Task: estimate the LDA result for 1T-HfSe2 (space group P-3m1) (-1.5% (0001) biaxial strain, out-of-plane dimension fixed).
Answer: lowest optical phonon frequency at Γ (imaginary shown as negative) 105.5 cm-1

Q: What does rVV10 give for trigonal SnGeSe4 (space group P-3m1)?
A: The lowest optical phonon frequency at Γ (imaginary shown as negative) is 25.02 cm-1.

Task: estimate the SevenNet-0 (machine-learned potential) result for rhombohedral PbSi3 (space group R3m) (remark: doubtful: it relaxed to a cell whose proportions differ from the given one's by over 8%).
Answer: lowest optical phonon frequency at Γ (imaginary shown as negative) 59.44 cm-1

Task: estimate the PET-OMat-S (machine-learned potential) result for Ir2NiSi6 (space group P-3m1).
Answer: lowest optical phonon frequency at Γ (imaginary shown as negative) 67.52 cm-1

Q: What does PET-OMat-S (machine-learned potential) give for orthorhombic Mn3PtPdNi (space group Pmm2) (remark: not the ground state)?
A: The lowest optical phonon frequency at Γ (imaginary shown as negative) is 84.02 cm-1.

Task: estimate the PBEsol result for GeSi2 (space group P-3m1) (+2.4% uniaxial strain along [1-100]).
Answer: lowest optical phonon frequency at Γ (imaginary shown as negative) 69.55 cm-1

Q: What does PBE give for tetragonal MnSi2 (space group I4/mcm)?
A: The lowest optical phonon frequency at Γ (imaginary shown as negative) is 126.0 cm-1.

Q: What does SevenNet-0 (machine-learned potential) give for rhombohedral In2GaAlO6 (space group R3)?
A: The lowest optical phonon frequency at Γ (imaginary shown as negative) is 128.8 cm-1.

Task: estimate the PBE result for trigonal Ga2AlN2Sb (space group P3m1).
Answer: lowest optical phonon frequency at Γ (imaginary shown as negative) 37.98 cm-1

Q: What does PBEsol give for 4H-Cu (under uniaxial strain of +1.5% in the [11-20] direction, other dimensions fixed)?
A: The lowest optical phonon frequency at Γ (imaginary shown as negative) is 86.69 cm-1.

Q: What does MACE-MPA-0+D3(BJ) (machine-learned potential) give for hexagonal KLiS2 (space group P63/mmc)?
A: The lowest optical phonon frequency at Γ (imaginary shown as negative) is 26.79 cm-1.

Task: estimate the PBEsol result for tetragonal Sr2Zn3As2O2 (space group I4/mmm).
Answer: lowest optical phonon frequency at Γ (imaginary shown as negative) 55.04 cm-1

Q: What does PBEsol give for rhombohedral YAl3N4 (space group R-3m)?
A: The lowest optical phonon frequency at Γ (imaginary shown as negative) is 115.4 cm-1.

Task: estimate the MACE-MPA-0 (machine-learned potential) result for tetragonal La3RuAl2O9 (space group P4/mmm).
Answer: lowest optical phonon frequency at Γ (imaginary shown as negative) 37.16 cm-1

Q: What does Stillinger-Weber (force field) give for tetragonal Hg2CdSeTe2 (space group I-4m2)?
A: The lowest optical phonon frequency at Γ (imaginary shown as negative) is 50.53 cm-1.

Task: estimate the LDA result for hexagonal WMoSe4 (space group P-6m2) (+2.4% (0001) biaxial strain, out-of-plane dimension fixed).
Answer: lowest optical phonon frequency at Γ (imaginary shown as negative) 25.02 cm-1

Task: estimate the PET-MAD-S 1.6 (machine-learned potential) result for trigonal Cu2ClBr (space group P3m1).
Answer: lowest optical phonon frequency at Γ (imaginary shown as negative) 19.09 cm-1

Task: estimate the LDA result for orthorhombic Ag2PbPBr (space group Cmmm).
Answer: lowest optical phonon frequency at Γ (imaginary shown as negative) -169.2 cm-1

Task: estimate the GFN1-xTB (tight binding) result for SiGe (space group R3m).
Answer: lowest optical phonon frequency at Γ (imaginary shown as negative) 69.73 cm-1

Q: What does MACE-MPA-0 (machine-learned potential) give for beta-AgBiSe2 (under uniaxial strain of +3.6% in the [11-20] direction, other dimensions fixed)?
A: The lowest optical phonon frequency at Γ (imaginary shown as negative) is 21.60 cm-1.

Task: estimate the PET-OMat-S+D3(BJ) (machine-learned potential) result for rhombohedral ZrSn3S8 (space group R-3m) ((0001)-plane biaxial strain: -0.75%).
Answer: lowest optical phonon frequency at Γ (imaginary shown as negative) 14.97 cm-1

Q: What does GFN1-xTB (tight binding) give for orthorhombic InGa2As3 (space group Imm2) (+1% (010) biaxial strain, out-of-plane dimension fixed)?
A: The lowest optical phonon frequency at Γ (imaginary shown as negative) is 41.06 cm-1.

Q: What does MACE-MPA-0 (machine-learned potential) give for Sr3Mn2O5Br2 (space group I4/mmm) (remark: doubtful: it relaxed to a cell whose proportions differ from the given one's by over 8%)?
A: The lowest optical phonon frequency at Γ (imaginary shown as negative) is 41.17 cm-1.

Task: estimate the PBEsol result for orthorhombic MgZnO2 (space group Cmmm).
Answer: lowest optical phonon frequency at Γ (imaginary shown as negative) 62.85 cm-1, orientationally averaged electronic relative permittivity εr,∞ 3.611 and mean long-wavelength refractive index 1.900

Task: estimate the PET-OMat-S (machine-learned potential) result for tetragonal LaB2 (space group I4/mmm) (in the unit cell of LaC2).
Answer: lowest optical phonon frequency at Γ (imaginary shown as negative) -78.45 cm-1

Q: What does SevenNet-l3i5+D3(BJ) (machine-learned potential) give for orthorhombic La2Ti2O7 (space group Cmc21) ((010)-plane biaxial strain: -0.5%)?
A: The lowest optical phonon frequency at Γ (imaginary shown as negative) is 40.35 cm-1.

Q: What does PET-OMat-S (machine-learned potential) give for SnGeTe2 (space group Cm)?
A: The lowest optical phonon frequency at Γ (imaginary shown as negative) is 65.08 cm-1.

Task: estimate the r2SCAN result for tetragonal SrTiO3 (space group P4mm) (in the unit cell of BaTiO3).
Answer: lowest optical phonon frequency at Γ (imaginary shown as negative) -119.3 cm-1, orientationally averaged electronic relative permittivity εr,∞ 5.088, mean long-wavelength refractive index 2.256 and double refraction (ne − no) -0.157
Measurements on unstrained SrTiO3 (Pm-3m) find an electronic permittivity of 6.1 (from refractive index squared) and a refractive index of 2.409 (single crystal, at 589 nm). Measurements on unstrained SrTiO3 (phase not stated) find a size of the birefringence of 0.001 (single crystal, 99% 18O-substituted, ferroelectric, approximate low-temperature maximum, zero field, rotating analyzer).

Task: estimate the PBEsol result for hexagonal HfZr (space group P-6m2) ((0001)-plane biaxial strain: -1%).
Answer: lowest optical phonon frequency at Γ (imaginary shown as negative) 76.54 cm-1

Task: estimate the PBEsol result for anatase TiO2 (space group I41/amd) (+3% biaxial strain in the (001) plane) (remark: doubtful).
Answer: lowest optical phonon frequency at Γ (imaginary shown as negative) 60.59 cm-1

Task: estimate the PET-OMat-S (machine-learned potential) result for cubic W6PtCo (space group Pm-3).
Answer: lowest optical phonon frequency at Γ (imaginary shown as negative) 75.90 cm-1

Q: What does GFN1-xTB (tight binding) give for WMoS2Se2 (space group Pm) (-4.5% biaxial strain in the (001) plane) (remark: doubtful: it relaxed to a cell whose proportions differ from the given one's by over 8%)?
A: The lowest optical phonon frequency at Γ (imaginary shown as negative) is 117.6 cm-1.